First-principles data

crystal & space group & system & method & result & experimental value \\
\hline
anti-Ruddlesden–Popper Ca$_{4}$Bi$_{2}$O & - & - & GGA-PBEsol & lowest optical-branch frequency at the BZ center (negative for an imaginary mode) 59.82 cm^-1 & - \\
cubic PbTiO3 & Pm-3m & started as Pm-3m & GGA-PBE & lowest optical-branch frequency at the BZ center (negative for an imaginary mode) -183.6 cm^-1; direction-averaged optical dielectric constant 8.545; direction-averaged n(0) 2.923; linear birefringence (e-ray index minus o-ray index) 0.000 & PbTiO3 (P4mm): electronic permittivity = 6.25, refractive index = 2.668 (ceramic, at 633 nm) \\
AlN & - & - & r2SCAN+D4 & lowest optical-branch frequency at the BZ center (negative for an imaginary mode) 249.8 cm^-1; direction-averaged optical dielectric constant 4.188; direction-averaged n(0) 2.046; linear birefringence (e-ray index minus o-ray index) 0.049 & electronic permittivity = 4.6, refractive index = 2.15 (infrared) \\
RuPt$_{2}$Ni & P4/mmm, #123 & uniaxially strained by -3.6% along [110], zero transverse strain & PET-OMAD-S (machine-learned potential) & lowest optical-branch frequency at the BZ center (negative for an imaginary mode) 113.3 cm^-1 & - \\
HfNbN$_{2}$ & P-6m2, #187 & +2% [11-20] uniaxial strain & SevenNet-0 (machine-learned potential) & lowest optical-branch frequency at the BZ center (negative for an imaginary mode) 110.7 cm^-1 & - \\
Co3GeSi4 & R3 & - & GFN1-xTB (tight binding) & lowest optical-branch frequency at the BZ center (negative for an imaginary mode) 84.23 cm^-1 & - \\
Hf2Au & I4/mmm & +1.5% biaxial strain in the (001) plane & optB88-vdW & lowest optical-branch frequency at the BZ center (negative for an imaginary mode) 72.17 cm^-1 & - \\
IrCu3Al8 & C2 & - & MACE-MPA-0 (machine-learned potential) & lowest optical-branch frequency at the BZ center (negative for an imaginary mode) 86.40 cm^-1 & - \\